* Ga5N6Sc (Cm): DFT-PBEsol energy of formation -0.73 eV/atom
* Au2Cu2SbSn (R3m): DFT-PBEsol (remark: without LO-TO splitting) top optical phonon 186 cm-1
* HgCd3Se3Te (P3m1): DFT-r2SCAN lowest optical phonon at the zone centre (negative if imaginary) 19.17 cm⁻¹
* AsAu2Ca4P (P2/m): DFT-PBEsol energy of formation -0.86 eV/atom
* AuIn2PtTi2 (P-6m2): DFT-PBEsol volume 17.5 Å³/atom
* Cd2Pb2SSe3 (Pm), under +1.2% shear between [001] and [010]: PET-MAD-S 1.6 (machine-learned potential) energy relative to the unstrained cell 0.212 meV/atom, shear stress 0.232 GPa
* In3Al2As5 (R3m), at 2 GPa: DFT-PBEsol (remark: without LO-TO splitting) top optical phonon 370 cm-1
* Pt3Ta (Pm-3m), with the lattice vectors of TaRu3: DFT-PBEsol calculated band gap 0.00 eV
* Heusler ScCu2In (Fm-3m), -2% biaxial strain in the (001) plane: DFT-HSE06 density of states within about 0.2 eV of the Fermi level 0.279 states/eV per atom, mean Fermi velocity 7.316 10⁵ m/s, energy relative to the unstrained cell 5.288 meV/atom, mean in-plane stress, positive in tension -2.543 GPa
* In3Te (R-3m): DFT-r2SCAN resistivity from phonons at 300 K (in the basal plane) 25.60 μΩ cm, resistivity from phonons at 300 K (along c) 22.91 μΩ cm, electron-phonon coupling constant λ 0.778, electrons' mean free path at 300 K 6.317 nm
* AlCuSe2 (P4_2/m), under biaxial strain of +1.5% in the (001) plane: DFT-HSE06 (remark: doubtful: two programs disagree under PBEsol) lowest optical phonon at the zone centre (negative if imaginary) 57.50 cm⁻¹
* S2TeY2 (P-3m1): PET-OMat-S (machine-learned potential) elastic constant C44 33.77 GPa, Poisson's ratio (Hill average) 0.336, longitudinal speed of sound in a polycrystal 4.375 km/s, transverse speed of sound in a polycrystal 2.176 km/s, elastic Debye temperature 243.2 K
* BaNi3O4 (Cmmm): MACE-MPA-0 (machine-learned potential) (remark: doubtful: it relaxed to a cell whose proportions differ from the given one's by over 8%) shear modulus (Hill average) 33.08 GPa, Young's modulus (Hill average) 85.47 GPa, Poisson's ratio (Hill average) 0.292, longitudinal speed of sound in a polycrystal 4.732 km/s, transverse speed of sound in a polycrystal 2.565 km/s, elastic Debye temperature 341.2 K
* AsMg2Pt3 (R-3m): DFT-r2SCAN density of states within about 0.2 eV of the Fermi level 0.305 states/eV per atom
* AlInN2 (Pmn2_1), -0.8% strain applied along the [010] axis: DFT-r2SCAN energy relative to the unstrained cell 0.636 meV/atom, uniaxial stress, positive in tension -2.022 GPa
* PtAu2Cu4 (I4/mmm): DFT-HSE06 calculated band gap 0.00 eV
* CoGaMg (I4mm): DFT-HSE06 density of states within about 0.2 eV of the Fermi level 0.182 states/eV per atom, spin polarisation near the Fermi level -20.12 %, largest spin moment on one atom 1.733 μB
* HgMgSe2 (P-4m2): DFT-r2SCAN highest zone-centre vibration of the computed cell 279.0 cm⁻¹
* Ba2O6ScTi (Fm-3m), with the lattice vectors of Ba2ScSnO6: DFT-PBEsol density of states within about 0.2 eV of the Fermi level 0.675 states/eV per atom
* GeO2 (Fm-3m): DFT-PBEsol energy of formation -1.13 eV/atom; vs experiment: GeO2 (phase not stated): formation enthalpy -580 kJ/mol, or -2.004 eV/atom (298 K)
* GeO5Sr3 (P-43m): DFT-PBEsol lowest optical phonon at the zone centre (negative if imaginary) 93.19 cm⁻¹, mean electronic relative permittivity 3.514, long-wavelength refractive index (mean over directions) 1.875, birefringence (extraordinary less ordinary index) 0.000
* Al5As5GaP (P3m1), under biaxial strain of +2.4% in the (0001) plane: DFT-PBEsol calculated band gap 0.94 eV
* Hf2PTi2 (P-3m1): DFT-r2SCAN density 8.379 g/cm³, mean distance to the nearest neighbour 2.667 Å, lattice constant a 3.327 Å, mean distance from the P site to its 6 nearest neighbours 2.551 Å
* SiTa5 (Cmmm): DFT-r2SCAN lattice constant a 4.442 Å, lattice constant b 13.34 Å, lattice constant c 3.483 Å, density 15.00 g/cm³, mean distance to the nearest neighbour 2.770 Å; vs experiment: SiTa5 (hexagonal): density 12.86 g/cm³ (theoretical density)
* In2IrRh (Fm-3m): BEEF-vdW lowest optical phonon at the zone centre (negative if imaginary) 105.4 cm⁻¹
* Cd4SSe3 (Pmmm), with the lattice vectors of Sn4SSe3: DFT-PBEsol (remark: without LO-TO splitting) top optical phonon 148 cm-1
* CaP4Sr2Zn2 (C2/m): r2SCAN50 (remark: doubtful) calculated band gap 2.66 eV
* F (Cmce), at 2 gigapascals: r2SCAN+D3(BJ) lowest optical phonon at the zone centre (negative if imaginary) 37.44 cm⁻¹
* Ba2CdO3 (P-3m1): PET-MAD-S 1.6 (machine-learned potential) elastic constant C44 36.10 GPa, Poisson's ratio (Hill average) 0.407, longitudinal speed of sound in a polycrystal 4.069 km/s, transverse speed of sound in a polycrystal 1.608 km/s, elastic Debye temperature 207.0 K
* GaHf2Pb3 (P-4m2), at 3 gigapascals: DFT-r2SCAN lattice constant a 4.057 Å, lattice constant c 8.419 Å, density 12.56 g/cm³, mean distance to the nearest neighbour 2.926 Å, mean distance from the Pb site to its first shell of neighbours 3.176 Å
* InTeS (Cmcm), at 4.5 GPa: DFT-r2SCAN lowest optical phonon at the zone centre (negative if imaginary) -27.29 cm⁻¹
* CsCu3O2 (P-3m1): DFT-PBEsol calculated smallest direct gap 1.543 eV